Calculated properties

Compound  Symmetry  Case  Method  Remark  Surface energy per unit area [J m-2]
TiPdP (001)  Pnma, #62  10.9 Å film  MS-B86bl  doubtful: it includes the strain energy of another functional's geometry  1.67
YAuSi (10-10)  P-62m, #189  18.0 Å film  DFT (LDA)  doubtful: it includes the strain energy of another functional's geometry  1.93